First-principles data

Ir-Pd-Ga compound Ir2PdGa3 (No. 123)
functional: r²SCAN
ΔEf: -0.49 eV atom⁻¹

calcium nickel phosphide Ca3Ni2P3 (No. 63)
functional: r²SCAN
reflectivity (450 nm): 41 %
reflectivity (550 nm): 38 %
reflectivity (633 nm): 41 %
reflectivity (650 nm): 41 %

Ba3 Cu2 Er2 O10 Pt1 (No. 12)
functional: r2SCAN+U
remark: 4f levels left out
energy above the convex hull: 0.0 meV per atom
mass per unit volume: 7.99 g/cm^3
total magnetization excluding 4f moments: 0.00 μB per formula unit
formation energy with SOC: -2.516 eV atom⁻¹

Zr8O3N2 (C2/m)
functional: r²SCAN
⟨V_Bader⟩(Zr): 17.2 Å³
⟨V_Bader⟩(O): 11.0 Å³
⟨V_Bader⟩(N): 11.4 Å³

Cs1 F6 O1 Re1 (No. 14)
functional: r²SCAN
ΔEf: -2.53 eV atom⁻¹

Ni-Ru-Al compound Ni5RuAl6 (No. 65)
functional: r²SCAN
ΔEf: -0.69 eV atom⁻¹

lithium hafnium oxide Li8HfO6 (No. 148)
functional: r²SCAN
nearest-neighbour bond length d(Li–O): 1.87 angstrom
nearest-neighbour bond length d(Hf–O): 2.10 angstrom

Ca-Y-Rh compound CaYRh2 (No. 123)
functional: r²SCAN
Vzz(Ca): 0.04 ×10²¹ V/m²
(Vxx − Vyy)/Vzz at the Ca site: 0.00
magnitude of CQ(Ca): 0.043 MHz
frequency of the uppermost Ca NQR line: 0.009 MHz
Vzz(Y): -0.72 ×10²¹ V/m²
(Vxx − Vyy)/Vzz at the Y site: 0.00

Tb-Ni-Ga compound Tb4Ni10Ga21 (No. 12)
functional: r²SCAN
⟨q_Bader⟩(Tb): 1.48 e
⟨q_Bader⟩(Ni): -0.63 e
⟨q_Bader⟩(Ga): 0.02 e

CsAuH4 (C2/c)
functional: r²SCAN
electron density-of-states effective mass: 2.3 m0
300 K effective density of conduction-band states NC: 8.9e+19 cm^-3
energy offset of the second conduction band from the first: 0.71 eV
effective mass of holes: 1.3 m0
effective hole mass for density of states calculations: 1.4 m0
effective density of states for holes at T = 300 K: 4.1e+19 cm^-3

Pt-Zn compound Pt2Zn (No. 139)
functional: r²SCAN
hyperbolic window width: 0.00 eV
mean imaginary dielectric constant ε₂ due to interband transitions at wavelengths of 800 to 2500 nm: 23

Cu3Sb2 (Ibam)
functional: r²SCAN
N(EF) with SOC: 0.40 per eV per atom